Calculated properties

r²SCAN+rVV10 predicts that the clean Ti-terminated TiN(111) surface with an adsorbed Ta_3 cluster (most stable cluster geometry obtained, surface reaction not included) (remark: this method missed its lab check; the program warned about an electronic state; the slab's magnetism may be an artefact) has a binding energy per atom against isolated adatoms (positive if bound) of 0.75 eV and an energy to detach one atom as an isolated adatom of 1.21 eV.